crystal	system	functional	remark	result
abstraction reaction RhCl(PF₃)₂ + SiCl₃ → Rh(PF₃)₂ + SiCl₄ in the gas phase	-	collision theory for hard spheres 5 Å across	not checked against measurements; no saddle was found, and the real rate may be far lower; one step's saddle wasn't found in DFT	base-10 logarithm of an upper limit to the limiting high-pressure rate constant k_∞ in cm³ molecule⁻¹ s⁻¹ at 100 °C -9.6; base-10 logarithm of an upper limit to the limiting high-pressure rate constant k_∞ in cm³ molecule⁻¹ s⁻¹ at 200 °C -9.6; base-10 logarithm of an upper limit to the limiting high-pressure rate constant k_∞ in cm³ molecule⁻¹ s⁻¹ at 300 °C -9.5; base-10 logarithm of an upper limit to the limiting high-pressure rate constant k_∞ in cm³ molecule⁻¹ s⁻¹ at 400 °C -9.5
bare monoclinic ZrO2(-111)	O atom (bonded to H and C, and to Zr of the surface) of intact adsorbed HCOOH, coverage 0.75 per nm²	r2SCAN ΔSCF on r2SCAN+rVV10 geometries	its lab check passed, but had no case like this; at best metastable, as a reacted form is lower	O 1s core-electron binding energy (CEBE) from the adsorbate-free substrate's vacuum level on a scale anchored to one measured line 538.50 eV; ΔE_B(O 1s) relative to the substrate line 3.36 eV; O 1s CLS in the initial-state approximation, relative to the substrate peak 1.78 eV; relaxation contribution to the O 1s chemical shift with respect to the substrate peak 1.58 eV